Computed values

Ga4YLa3 (space group P4/mmm) | DFT (LDA) | density of states within about 0.4 eV of the Fermi energy 0.637 states/eV per atom
AlBiO3(001) surface (space group Pcca), film 19.6 angstroms in thickness | HISS+SOC (remark: doubtful: it includes the strain energy of another functional's geometry) | surface energy per unit area 1.86 J/m^2